Calculated properties

When MoAs (space group P6̄m2) (uniaxial strain ε = -2% along [0001]) is calculated with rSCAN, the average DOS within approximately ±0.2 eV of the Fermi level is 0.469 states/eV per atom, the mean magnitude of the group velocity on the Fermi surface is 5.257 10⁵ m/s, the strain-induced change in total energy is 6.718 meV/atom and the applied uniaxial stress (σ > 0 for tension) is -6.678 GPa. We ran BEEF-vdW on MgB (space group R-3m) and found that its average DOS within approximately ±0.2 eV of the Fermi level is 0.232 states/eV per atom and its mean magnitude of the group velocity on the Fermi surface is 7.059 10⁵ m/s. When Ta₄Cr₃ (space group P6/mmm) (uniaxial strain ε = +1.2% along [0001]) is calculated with BEEF-vdW, the average DOS within approximately ±0.2 eV of the Fermi level is 0.807 states/eV per atom, the strain-induced change in total energy is 2.061 meV/atom and the applied uniaxial stress (σ > 0 for tension) is 3.750 GPa. We ran rSCAN on NbRuNiAl (space group P4mm) and found that its average DOS within approximately ±0.2 eV of the Fermi level is 0.823 states/eV per atom and its mean magnitude of the group velocity on the Fermi surface is 3.413 10⁵ m/s. When ScPtLi2 (space group P4/mmm) (at 10 GPa) is calculated with AM05, the average DOS within approximately ±0.2 eV of the Fermi level is 0.548 states/eV per atom and the mean magnitude of the group velocity on the Fermi surface is 4.350 10⁵ m/s. We ran HSE on ScCuSi (space group P6₃/mmc) ((0001) biaxial strain, ε∥ = +1.6%, ε⊥ = 0) and found that its average DOS within approximately ±0.2 eV of the Fermi level is 0.257 states/eV per atom, its strain-induced change in total energy is 8.004 meV/atom and its mean in-plane stress σ∥ (positive = tensile) is 4.793 GPa. When Ba₃MgAg₂ (space group P4/mmm) is calculated with MS0, the average DOS within approximately ±0.2 eV of the Fermi level is 0.972 states/eV per atom. When Mg₂InN (space group R3̄m) is calculated with DFT-LDA, the average DOS within approximately ±0.2 eV of the Fermi level is 0.275 states/eV per atom and the mean magnitude of the group velocity on the Fermi surface is 5.438 10⁵ m/s. We ran HSE on BaMgSn (space group P4/nmm) and found that its average DOS within approximately ±0.2 eV of the Fermi level is 0.064 states/eV per atom. We ran HSE on ZrW₂Si₂ (space group P4/mbm) and found that its average DOS within approximately ±0.2 eV of the Fermi level is 0.487 states/eV per atom. We ran HSE on SrCd5 (space group P6/mmm) and found that its average DOS within approximately ±0.2 eV of the Fermi level is 0.398 states/eV per atom. When NdIrSi₃ (space group I4mm) is calculated with GGA-PBEsol, the average DOS within approximately ±0.2 eV of the Fermi level is 1.096 states/eV per atom, the spin polarisation in the vicinity of the Fermi level is 74.40 % and the highest spin magnetic moment among all atomic sites is 3.167 μB. When Sr₄ZnIn (space group P4/mmm) (uniaxial strain ε = +1.2% along [001]) is calculated with GGA-PBEsol, the average DOS within approximately ±0.2 eV of the Fermi level is 0.774 states/eV per atom, the strain-induced change in total energy is 0.460 meV/atom and the applied uniaxial stress (σ > 0 for tension) is 0.274 GPa. When V₂ZnN (space group P6₃/mmc) is calculated with AM05, the average DOS within approximately ±0.2 eV of the Fermi level is 0.677 states/eV per atom. When W3Ge (space group Pm-3n) (on the lattice of Cr3Ge) is calculated with GGA-PBEsol, the average DOS within approximately ±0.2 eV of the Fermi level is 0.325 states/eV per atom. We ran LDA (VWN) on CaY₂InN (space group P4/mmm) and found that its average DOS within approximately ±0.2 eV of the Fermi level is 0.250 states/eV per atom. When rock-salt InP is calculated with SCAN, the average DOS within approximately ±0.2 eV of the Fermi level is 0.507 states/eV per atom and the mean magnitude of the group velocity on the Fermi surface is 7.272 10⁵ m/s. We ran DFT-LDA on SrCo₃Ga₂ (space group P6/mmm) and found that its average DOS within approximately ±0.2 eV of the Fermi level is 1.264 states/eV per atom, its spin polarisation in the vicinity of the Fermi level is -49.51 % and its highest spin magnetic moment among all atomic sites is 0.484 μB. When TiZn₅Sb (space group P4/mmm) is calculated with SG4, the average DOS within approximately ±0.2 eV of the Fermi level is 0.545 states/eV per atom. When TaMoVCrC2 (space group P4mm) (-2% uniaxial strain along [110]) is calculated with MS2, the average DOS within approximately ±0.2 eV of the Fermi level is 0.511 states/eV per atom. When Ti4NiAg (space group P4/mmm) (on the lattice of Ti4NiCu) is calculated with r2SCAN+rVV10, the average DOS within approximately ±0.2 eV of the Fermi level is 0.558 states/eV per atom. We ran DFT-LDA on GeSn₆C (space group P3m1) ((0001) biaxial strain, ε∥ = +2.4%, ε⊥ = 0) and found that its average DOS within approximately ±0.2 eV of the Fermi level is 0.307 states/eV per atom. We ran HISS on Ge3C (space group R3m) (-0.75% uniaxial strain along [11-20]) and found that its average DOS within approximately ±0.2 eV of the Fermi level is 0.050 states/eV per atom. We ran PBEsol+SOC on YRe₂Ga₂C (space group P4/mmm) (with the lattice vectors of YMn₂Ga₂C) and found that its average DOS within approximately ±0.2 eV of the Fermi level is 0.446 states/eV per atom.